Calculated properties

- In3GaBi4 in P-43m, No. 215: HISS near-Fermi-level density of states (DOS, window half-width ≈ 0.4 eV) 0.325 states/eV per atom